Crystal  Symmetry  Case  Method  Result
scheelite-type SrMoO4  I41/a  -  r2SCAN with independent particles and HSE06's gap  Abbe number 33.4; spread of the absorption onset energy E_onset between polarisations 0.09 eV; ion-clamped dielectric constant within the independent-particle approximation (IPA) 3.82; photovoltaic efficiency limit for an absorber thickness of 500 nm 0.0 %; optical absorption coefficient α at 589 nm 0.00 per μm
Li₂NiSn₂  I4₁/amd  -  Eliashberg theory (on r2SCAN's linear response, with PBEsol's spin-orbit correction)  Sommerfeld coefficient γ (r2SCAN, SOC-corrected where applicable) 6.19 mJ/(mol K²); anisotropic Eliashberg Tc (r2SCAN, with any spin-orbit correction) 0.0 K; total EPC strength 0.35; isotropic Eliashberg Tc (r2SCAN, SOC-corrected where applicable) 0.0 K; λ⟨ω²⟩ (r2SCAN, with any SOC correction) 144 meV²; logarithmic moment ω_log of the Eliashberg spectral function at the r2SCAN level, after any spin-orbit correction 14.0 meV
CaAuIn₂  Cmcm  (170) facet  r2SCAN  surface energy σ 0.8 J/m²
LaZrIr  Cmcm  -  r2SCAN  formation enthalpy -0.7 eV per atom